DFT results

Within LAK on r²SCAN geometries, an In atom (bonded to 5 O at 2.03 to 2.23 Å) in amorphous In-Ga oxide (In:Ga = 2:1) (defect-free, quenched sample 5) (remark: such values missed their lab check, which had only other elements; a learned potential made the glass; the sign means little, as η is near 1) is found to have a ¹¹⁵In C_Q of 52 MHz. An In atom (bonded to 5 O; to 6 O without the defect; 1.99 Å from the defect) at an O vacancy with one H 2.9 Å away (charge -1; as H on metal; the missing O was bonded to 2 In, 1 Ga and 1 Zn; the metals nearest to the vacant site are Ga at 1.4 Å, In at 2.0 Å, In at 2.2 Å, Zn at 2.4 Å and Ga at 3.2 Å) in amorphous oxide with a metal composition of In:Ga:Zn = 3:1:1 was studied in LAK on r²SCAN geometries (remark: such values missed their lab check, which had only other elements; a learned potential made the glass; the structure isn't a minimum in HSE06; it may ionize in a larger cell; metals trap two of the electrons, and in HSE06 such forms are almost never as stable as charge +1), where its ¹¹⁵In C_Q equals 217 MHz. An In atom (bonded to 6 O; to 5 O without the defect; 3.14 Å from the defect) at an O vacancy (charge +2; the missing O was bonded to 2 In and 1 Ga; nearest metals In at 2.1 Å, Ga at 2.2 Å, In at 2.5 Å, In at 2.9 Å and In at 3.1 Å) in amorphous In-Ga mixed oxide with a molar In-to-Ga ratio of 1:2 was studied in r²SCAN (remark: such values missed their lab check, which had only other elements; a learned potential made the glass; includes a lasting rearrangement of the glass), where its ¹¹⁵In C_Q equals 164 MHz and its quadrupole asymmetry parameter η equals 0.56. Within r²SCAN, an In atom (bonded to 5 O; to 6 O without the defect; 3.85 Å from the defect) at an O vacancy (charge +2; the missing O was bonded to 2 In and 1 Zn; nearest metals In at 2.4 Å, Zn at 2.6 Å, In at 2.8 Å, In at 3.0 Å and In at 3.1 Å) in amorphous In-Zn mixed oxide with a molar In-to-Zn ratio of 2:1 (remark: such values missed their lab check, which had only other elements; a learned potential made the glass) is found to have a ¹¹⁵In C_Q of -229 MHz and a quadrupole asymmetry parameter η of 0.68. An In atom (bonded to 5 O and 1 H; to 5 O without the defect; 2.19 Å from the defect) at interstitial H (charge -1; as H on metal; nearest metals Ga at 1.5 Å, In at 2.2 Å, Ga at 2.7 Å, Ga at 3.1 Å and Ga at 3.2 Å) in amorphous In-Ga mixed oxide with a molar In-to-Ga ratio of 1:5 was studied in r²SCAN (remark: such values missed their lab check, which had only other elements; a learned potential made the glass; usually not the lowest form at this charge), where its ¹¹⁵In C_Q equals -224 MHz and its quadrupole asymmetry parameter η equals 0.80. Within LAK on r²SCAN geometries, an In atom (bonded to 5 O at 2.06 to 2.62 Å) in amorphous In-Ga-Zn oxide (In:Ga:Zn = 2:3:1) (defect-free, quenched sample 3) (remark: such values missed their lab check, which had only other elements; a learned potential made the glass) is found to have a ¹¹⁵In C_Q of 511 MHz. Within r²SCAN with semicore states, an In atom (bonded to 6 O at 2.01 to 2.56 Å) in amorphous In-Ga-Zn oxide (In:Ga:Zn = 10:1:1) (defect-free, quenched sample 7) (remark: such values missed their lab check, which had only other elements; a learned potential made the glass) is found to have a ¹¹⁵In C_Q of -355 MHz. An In atom (bonded to 6 O; 3.90 Å from the defect) at an O vacancy holding one H (charge +1; as H on metal; the missing O was bonded to 1 In and 2 Ga; nearest metals Ga at 1.8 Å, In at 2.3 Å, Zn at 2.8 Å, Zn at 2.8 Å and Zn at 3.1 Å) in amorphous oxide with a metal composition of In:Ga:Zn = 1:2:1 was studied in LAK on r²SCAN geometries (remark: such values missed their lab check, which had only other elements; a learned potential made the glass), where its ¹¹⁵In C_Q equals 146 MHz.